- Li2Fe2Cl7 (C2/m): r2SCAN+U+rVV10 energy above hull 139 meV/atom, density 1.92 g/cm³
- triclinic Hf2ON2 (P1, No. 1): r2SCAN energy above hull 1 meV/atom, cohesive energy 7.49 eV/atom, density 10.49 g/cm³, formation energy with spin-orbit coupling -2.462 eV/atom
- tetragonal Ni4LaP3 (P4/mmm, No. 123): r2SCAN colour CIELAB (L*) 77, colour CIELAB (a*) -1, colour CIELAB (b*) 15, colour CIELAB (C*) 15
- K2LiAgCl4 (Imma): r2SCAN+rVV10 shifted to the HSE06 gap onset of direct absorption at 1 per μm 5.51 eV, computed onset above band gap 0.86 eV, onset of direct absorption at 10 per μm 6.61 eV, direct absorption at 589 nm 0.00 per μm, efficiency of an ideal solar cell 0.5 μm thick by direct absorption 0.0 %
- V2RhPd6 (C2/m): r2SCAN electrons per atom (filled shells, V 3d) 3.7, band centre from the Fermi level (filled shells, V 3d) -2.05 eV, electrons per atom (filled shells, Rh 4d) 8.3, band centre from the Fermi level (filled shells, Rh 4d) -2.74 eV, electrons per atom (filled shells, Pd 4d) 9.2, band centre from the Fermi level (filled shells, Pd 4d) -3.17 eV
- monoclinic Sn3RhLa3 (C2/m, No. 12): r2SCAN electrons per atom (filled shells, Sn 5s) 1.3, band centre from the Fermi level (filled shells, Sn 5s) -7.35 eV, electrons per atom (filled shells, Sn 5p) 2.7, band centre from the Fermi level (filled shells, Sn 5p) -2.17 eV
- triclinic SnAg2BaTe3S (P1, No. 1): r2SCAN+rVV10 elastic constant (C11) 46.9 GPa, elastic constant (C12) 21.8 GPa, elastic constant (C13) 24.6 GPa, elastic constant (C22) 51.3 GPa, elastic constant (C23) 21.0 GPa, elastic constant (C33) 50.6 GPa
- orthorhombic GeNb3Te6 (Pnma, No. 62): r2SCAN+rVV10 bulk modulus 38 GPa
- Tl2Nb6VCl18 (R-3): r2SCAN+U field gradient Vzz (Tl) 0.29 ×10²¹ V/m², field gradient's asymmetry (Tl) 0.00, field gradient Vzz (Nb) -7.19 ×10²¹ V/m², field gradient's asymmetry (Nb) 0.03, quadrupole coupling size (Nb) 55.6 MHz, highest NQR line (Nb) 9.27 MHz
- monoclinic CdRb2P2O7 (P21/c, No. 14): HSE06 computed band gap 5.37 eV
- triclinic Mo6Fe6LaSr11O36 (P1, No. 1): r2SCAN+U field gradient Vzz (La) 6.81 ×10²¹ V/m², field gradient's asymmetry (La) 0.55, quadrupole coupling size (La) 33.9 MHz, highest NQR line (La) 7.04 MHz
- cubic Ga8As7N (F-43m, No. 216): r2SCAN states at the Fermi level per eV per atom of its element (Ga 4s) 0.009, states at the Fermi level per eV per atom of its element (Ga 4p) 0.020, states at the Fermi level per eV per atom of its element (As 4s) 0.001, states at the Fermi level per eV per atom of its element (As 4p) 0.091, states at the Fermi level per eV per atom of its element (N 2p) 0.043
- La4GeSi3 (Cm): r2SCAN (remark: metallic, and in good metals electrons carry most of the heat) bulk over shear modulus 1.52, longitudinal sound speed 4.65 km/s, transverse sound speed 2.75 km/s, mean sound speed 3.05 km/s, Debye temperature 306 K, minimum lattice thermal conductivity 0.64 W/(m K)
- tetragonal BiMgRb (P4/nmm, No. 129): r2SCAN shifted to the HSE06 gap with spin–orbit coupling refractive index at long wavelengths 3.07, electronic permittivity 9.42, refractive index at 589 nm 3.47, birefringence at long wavelengths 0.214, birefringence at 589 nm 0.136, onset of direct absorption at 1 per μm 0.65 eV
- C2H5O5P (P212121): r2SCAN with spin–orbit coupling valence spin splitting 1 meV, conduction spin splitting 0.00 meV
- tetragonal Cu3Mg (I4/mmm, No. 139): r2SCAN interband ε2 (0.5 eV) 31, interband ε2 (0.75 eV) 31, interband ε2 (1 eV) 12, interband ε2 (1.25 eV) 6.3, interband ε2 (1.5 eV) 3.9, interband ε2 (2 eV) 2.5